Simulation summary

At the r2SCAN+U+rVV10 level, Ti7F27 in P1, No. 1 shows a ΔHf of -3.55 eV atom⁻¹.